DFT results

Zn3PtO5 [P-1, triclinic] / DFT (r2SCAN) / computed energy band gap 1.97 eV